| Formula | Symmetry | System | Functional | Result |
|---|---|---|---|---|
| Ta2NbN3 (tantalum niobium nitride) | Pmc21 | neutral Nb vacancy (V_{Nb}), 24-atom simulation cell | BLYP | density of electronic states g(E) within roughly 0.4 eV on either side of the Fermi level 0.250 states/eV per atom |
| NaTlIn2C2 | P-6m2 | Cd substituting for Tl, 1 in 4 | PBEsol | density of electronic states g(E) within roughly 0.4 eV on either side of the Fermi level 0.289 states/eV per atom |
| ordered Sn0.5Si1.5GeC | P3m1 | Sb-for-Sn substitution (Sb_{Sn}), substitution level 1/4 | RPBE | density of electronic states g(E) within roughly 0.4 eV on either side of the Fermi level 0.160 states/eV per atom |
| NbVS2Se2 | - | sheet | PW91 | density of electronic states g(E) within roughly 0.4 eV on either side of the Fermi level 0.585 states/eV per atom; spin polarization near EF 23.59 %; highest spin moment of any atom 1.030 μB |